GLLB-SC predicts that LiAgNb2O6 (R3) (remark: doubtful) has a hole mass (harmonic mean over directions) of 2.807 m_e.

PBE+D3(BJ) predicts that La2GaAlO6 (R-3) (remark: doubtful) has a hole mass (harmonic mean over directions) of 1.243 m_e.

DFT (PBE) gives CdInGaSe4 (I-4) a hole mass (harmonic mean over directions) of 0.300 m_e, a shear modulus (Hill average) of 16.53 GPa, a Young's modulus (Hill average) of 41.45 GPa, an elastic constant C11 of 41.36 GPa, an elastic constant C12 of 21.67 GPa and an elastic constant C13 of 21.02 GPa.

DFT (PBEsol) predicts that ScAl2GaO6 (Cm) (remark: doubtful) has a hole mass (harmonic mean over directions) of 2.513 m_e.

rev-vdW-DF2 gives WMoS4 (Pmmn) a hole mass (harmonic mean over directions) of 0.742 m_e.

DFT (PBEsol) predicts that LuGaO3 (R3c) (remark: doubtful) has a hole mass (harmonic mean over directions) of 4.707 m_e.

DFT (PBE) predicts that a two-dimensional structure of Mo2SeSTe2 (remark: doubtful) has a hole mass (harmonic mean over directions) of 2.290 m_e.

r²SCAN+rVV10 predicts that a two-dimensional structure of PbBr2 (P63mc) (3 layers) (remark: doubtful) has a hole mass (harmonic mean over directions) of 3.416 m_e.